First-principles data

We ran optB88-vdW//rev-vdW-DF2 on the reaction cyclo[CH2CHCHCHCHCH]* → C6H6* + H* on N/Ti-terminated TiN(100) (remark: not checked against measurements) and found that its ΔrE for separately adsorbed species is 0.15 eV.
We ran rev-vdW-DF2 on Al(N(CH₃)₂)(Me-amd)(ads) → Al(N(CH₃)₂)(ads) + Me-amd(ads) on NiAl(110) (Al/Ni termination) (Me-amd: N,N'-dimethylacetamidinate) (remark: this method puts whole depositions too far uphill) and found that its ΔrE for separately adsorbed species is 0.95 eV.
We ran r²SCAN+rVV10//rev-vdW-DF2 on the elementary step Co(CH₂CHCH₂)(CO)* → Co(CO)* + CH₂CHCH₂* on CoSi(100) with mixed Co/Si termination (remark: this method puts whole depositions too far uphill; the energy of spin polarization is rev-vdW-DF2's; the slab's lower magnetic state isn't used) and found that its ΔrE for separately adsorbed species is 0.42 eV.
We ran optB88-vdW//rev-vdW-DF2 on the reaction CH2N* → HCN* + H* on Si-terminated PtSi(011) (axes b < a < c) (remark: not checked against measurements) and found that its ΔrE for separately adsorbed species is 0.15 eV.
When BHCl₂(ads) → BHCl(ads) + Cl(ads) on the Mo(321) surface is calculated with optB88-vdW//rev-vdW-DF2 (remark: not checked against measurements), the ΔrE for separately adsorbed species is -1.29 eV.
We ran rev-vdW-DF2//r²SCAN+rVV10 on the etch step *RuO + *F → RuOF(g) (the Ru is an adatom, and takes F from the terrace) on Ru(0001) with its terrace covered by 1.0 F per nm² (1.01 nm² slab cell) (remark: not checked against measurements; its electronic state is in doubt; the open-shell product is less sure) and found that its ΔEr for forming the separated products is 4.65 eV.
When the reaction Me-amd* + O* → CH3NC(CH3)NCH2* + OH* on Ir(111) (Me-amd: N,N'-dimethylacetamidinate) is calculated with RPBE//rev-vdW-DF2 (remark: not checked against measurements), the ΔrE for separately adsorbed species is 0.09 eV.
We ran r²SCAN+rVV10 on the reaction O-H* + SiH3(nBu) → O-SiH2(nBu)* + H2 (SiH3(nBu) = butylsilane) on SiOCH model surface of methylated a-SiO₂ (2.8 Si-CH₃/nm², 1.4 OH/nm²) (in-plane cell area 1.45 nm²) (remark: not checked against measurements; one patch of a glass that a learned potential made; the slab may have a lower form) and found that its ΔEr for forming the adsorbed products from the non-interacting reactants is -1.37 eV, its overall energy change of reaction from isolated reactants to isolated products is -1.33 eV and its desorption energy of the gaseous by-product is 0.05 eV.
We ran r²SCAN+rVV10//rev-vdW-DF2 on the reaction Ti(CH3)2* → Ti(CH3)* + CH3* on Al-terminated Al3Ti(110) (remark: this method puts whole depositions too far uphill) and found that its ΔrE for separately adsorbed species is 0.63 eV.
When the reaction cyclo[CH(Si)CHCHCHCH]* → (Cp)* + Si* on Si-terminated TaSi2(10-12) is calculated with RPBE//rev-vdW-DF2 (remark: not checked against measurements), the ΔrE for separately adsorbed species is 0.22 eV.
When the elementary step CH₃CNCH₃* + * → CH₃CNCH₂* + H* on θ-CuAl₂(001) with Al termination is calculated with rev-vdW-DF2 (remark: not checked against measurements), the ΔrE for separately adsorbed species is 0.32 eV.
When the elementary step Ta(CH₃)₂Cl(ad) → Ta(CH₃)Cl(ad) + CH₃(ad) on ε-TaN(101̄1) terminated by N atoms is calculated with r²SCAN+rVV10//rev-vdW-DF2 (remark: this method puts whole depositions too far uphill), the ΔrE for separately adsorbed species is -0.35 eV.
We ran r²SCAN+rVV10 on the etch step (*Si)SiF3 → *SiF + SiF2(g) (SiF2 leaving; once the site has reacted with 2 F2) on F-terminated Si₀.₅Ge₀.₅(100)-(2×1) with one F per dimer atom (at the Si that starts bonded to F at 1.56, F at 1.58, F at 1.59 and Si at 2.34 Å, whose 1.59 Å bond breaks, whose 2.34 Å bond breaks, 1.22 nm² cell) (remark: this method missed its lab check on desorption; may include the relief of strain in an etched pit; one random arrangement of the alloy) and found that its net energy change of the reaction ending in isolated products is 2.49 eV.
When the reaction B-N + HF → B-F + H-N of one molecule with one B-N bond in amorphous sp²-bonded BN (at one 1.44 Å bond picked as typical, with the attacked B bonded to 3 N, and the leaving N to 3 B at angles of 104° and 120° to the bond) is calculated with r²SCAN+rVV10 (remark: this method missed its lab check on reaction energies; the glass is a bond-switching model; the molecule falls apart with no barrier), the ΔrE relative to the infinitely separated molecule and glass, negative if exoergic is -0.87 eV.
When the reaction cyclo[C(CHCH2)CHCHCHCH]* + O* → cyclo[C(CHCH)CHCHCHCH]* + OH* on Co(0001) is calculated with r²SCAN+rVV10//rev-vdW-DF2 (remark: not checked against measurements), the ΔrE for separately adsorbed species is 0.02 eV.
We ran rev-vdW-DF2//r²SCAN+rVV10 on the reaction GeH3* + H* → GeH2* + H2(g) (elimination from an adsorbed fragment; the group's H leaves with the other site's H) at the two atoms of one dimer (Ge-GeH3 and Ge-H) on otherwise H-terminated Ge(001)-(2×1) (in-plane supercell area 2.56 nm²) (remark: not checked against measurements; the path's product lies well above the lowest) and found that its ΔE to the non-interacting products (reaction energy) is 1.34 eV, its reaction energy to the adsorbed products, before desorption is 1.30 eV and its desorption energy of the gaseous product is 0.04 eV.
When the reaction [C4H11N]* + HfCl4 → [C4H11N]·HfCl4* at a full inhibitor layer of butylamine (bound by BuNH2 → C4H11N*; 1.7 per nm²) on a-Si₃N₄ surface bearing 4.3 NH₂ groups and 4.3 NH groups per nm² (in-plane cell area 1.16 nm²) is calculated with r²SCAN+rVV10 (remark: not checked against measurements; its edge-sharing tetrahedra may be unusually reactive; one patch of a glass that a learned potential made; the reference layer relaxed to a lower form; the slab has a lower form), the ΔEr for forming the adsorbed products from the non-interacting reactants is -1.54 eV.
When the etch step *PtCl3 + *Cl → PtCl4(g) (the Pt is an adatom, and takes Cl from the terrace) on Pt(111) with its terrace covered by 3.7 Cl per nm² (1.07 nm² slab cell) is calculated with rev-vdW-DF2//r²SCAN+rVV10 (remark: not checked against measurements; its electronic state is in doubt; the open-shell product is less sure), the ΔEr for forming the separated products is 4.08 eV, the product desorption energy is 4.02 eV and the energy cost of releasing the gaseous product from its lowest adsorbed form found is 4.19 eV.
When CH₃C(CH₂)NC(ads) → CH₃C(CH)NC(ads) + H(ads) on the Ni(111) surface is calculated with rev-vdW-DF2 (remark: not checked against measurements), the ΔrE for separately adsorbed species is -0.11 eV.
When IrCl₃* + SiCl₃* → IrCl₂* + SiCl₄* on the Si-terminated IrSi(011) surface (b < a < c) is calculated with rev-vdW-DF2 (remark: this method puts whole depositions too far uphill; a bond is so stretched that an adsorbate may be little more than its pieces), the ΔrE for separately adsorbed species is 0.74 eV.
When the surface step AlH₂(N(CH₃)₃)* → AlH₂* + N(CH₃)₃* on the Al/Rh-terminated RhAl(110) surface is calculated with r²SCAN+rVV10//rev-vdW-DF2 (remark: this method puts whole depositions too far uphill), the ΔrE for separately adsorbed species is 0.26 eV.
We ran RPBE//rev-vdW-DF2 on the reaction CHCCHCHC* → CCHCHC* + CH* on Mo/Si-terminated tetragonal MoSi2(110) (remark: not checked against measurements) and found that its ΔrE for separately adsorbed species is -0.49 eV.
We ran r²SCAN+rVV10//rev-vdW-DF2 on the reaction cyclo[C(CH2CH3)(SiCl)CHCHCHCH]* → cyclo[C(CH2CH3)(Si)CHCHCHCH]* + Cl* on Ni/Si-terminated NiSi(111) (remark: not checked against measurements; the surface itself rearranges) and found that its ΔrE for separately adsorbed species is -0.63 eV.
When the reaction Al(CH3CH(CH2)CH3)(CH3)* → Al(CH3CH(CH2)CH3)* + CH3* on Al-terminated Al3Ta(110) is calculated with optB88-vdW//rev-vdW-DF2 (remark: this method puts whole depositions too far uphill), the ΔrE for separately adsorbed species is 0.21 eV.
We ran rev-vdW-DF2 on r²SCAN+rVV10 geometries on the reaction Ti-O + H2O → Ti-OH + H-O of one molecule with one Ti-O bond in TiO₂ (amorphous) (a single 1.82 Å bond, picked for its low product energy, between the attacked Ti (bound to 5 O) and the leaving O (bound to 2 Ti, bond angle 146°)) (remark: the same calculation in r2SCAN+rVV10 missed its lab check on reaction energies; a learned potential made the glass; other bonds change too; the search is unsure in glasses with a metal; the attacked bond doesn't fully break) and found that its ΔrE relative to the infinitely separated molecule and glass, negative if exoergic is -0.65 eV.
We ran rev-vdW-DF2 on the reaction SiHOH* → SiOH* + H* on W(110) (remark: not checked against measurements) and found that its ΔrE for separately adsorbed species is -0.41 eV.
When the reaction O-H* + Zr(NMe2)4 → O-Zr(NMe2)3* + HNMe2 (first ligand exchange) on a-Ta₂O₅ with 4.7 OH/nm² (in-plane supercell area 1.27 nm²) is calculated with ωB97M-V//r²SCAN+rVV10 (remark: not checked against measurements; one patch of a glass that a learned potential made; other bonds change too), the reaction energy after desorption of the gaseous product, relative to the separated reactants is -1.74 eV and the desorption energy of the gaseous product is 0.47 eV.
When the SiH₂* → SiH* + H* step on the Ni-terminated δ-Ni₂Si(100) slab (axes b < a < c) is calculated with optB88-vdW//rev-vdW-DF2 (remark: not checked against measurements), the ΔrE for separately adsorbed species is 0.06 eV.
When the loss of one Cl atom from adsorbed SiHCl₂ to the Co/Si-terminated CoSi₂(110) surface, leaving SiHCl* and Cl* is calculated with rev-vdW-DF2 (remark: not checked against measurements), the ΔrE for separately adsorbed species is -0.01 eV.
We ran r²SCAN+rVV10//rev-vdW-DF2 on the loss of one I atom from adsorbed AlI₃ to the Al/Co-terminated CoAl(110) surface, leaving AlI₂* and I* (remark: this method puts whole depositions too far uphill; an adsorbate has partly split; a bond is so stretched that an adsorbate may be little more than its pieces; the slab's lower magnetic state isn't used) and found that its ΔrE for separately adsorbed species is -0.61 eV.
We ran HSE06-D3(BJ)//r²SCAN+rVV10 on the reaction SiCl2(g) → SiCl2* (addition to dangling bonds; one Si atom bonds to the bare site) at a bare Si atom on otherwise H-covered 4H-SiC(0001) (a neighbouring Si bears H, 0.98 nm² cell) (remark: not checked against measurements) and found that its ΔE_rxn from the separated reactants to the product is -1.93 eV.
When the reaction Al(CH3CH(CH2)CH3)2* + ScCl3* → Al(CH3CH(CH2)CH3)2Cl* + ScCl2* on Al/Sc-terminated Al3Sc(111) is calculated with RPBE//rev-vdW-DF2 (remark: this method puts whole depositions too far uphill), the ΔrE for separately adsorbed species is 0.82 eV.